DFT results

ilmenite-type CuO₃V (R3̄) by r2SCANh → computed VBM–CBM gap 1.42 eV
Ga2Al2BAs5 (Cm), Cm order with 58% unlike pairs by PBEsol (remark: doubtful: it relaxed to a cell whose proportions differ from the given one's by over 8%) → computed VBM–CBM gap 0.69 eV
trigonal Tl₂LiMnH₆ (thallium lithium manganese hydride) (P3̄m1) by HSE06 (remark: doubtful) → computed VBM–CBM gap 1.15 eV
orthorhombic HfMnCoPt intermetallic (Pmmm), (001) biaxial strain, ε_∥ = +1%, ε_⊥ = 0 by optB86b-vdW → computed VBM–CBM gap 0.00 eV